Computed values

Within HSE06-D3(BJ)//r2SCAN+rVV10 with a ωB97M-V cluster correction, the etch step (*Si)2(*SiH)SiF + HF(g) → (*Si)2SiF2 + *SiH2 (HF breaking the Si-Si dimer bond; biaxially strained by +2%) on Si(100)-(2×1):H with one H per dimer atom (1.23 nm² cell) (remark: not checked against measurements) is found to have a reactant adsorption energy (negative if bound) of -0.34 eV and an E(product) − E(separated reactants) of -1.66 eV.
An O atom (bonded to 3 Ga; 3.59 Å from the defect) at interstitial H (charge -1; as H on metal; nearest metals Ga at 1.6 Å, Ga at 1.7 Å, Ga at 2.5 Å, Ga at 2.6 Å and Ga at 3.2 Å) in amorphous Ga2O3 was studied in LAK on r2SCAN geometries (remark: such values missed their lab check; a learned potential made the glass; usually not the lowest form at this charge), where its ¹⁷O quadrupole coupling constant (C_Q) equals 4.77 MHz.